Compound	Case	Functional	Remark	Forward activation energy [eV]
SiO2 on pseudomorphic Si0.75Ge0.25(110) with the in-plane lattice constant of Si	Si dangling bond (backed by three Si, a centre of the Pb family) near the interface, 0.7 Å into the Si0.75Ge0.25 from interface 2, total charge 0, reaction: Si-H + HF → Si-F + H2	RPBE	one path at one site in one model; an end point may not be fully relaxed; not checked against measurements	1.16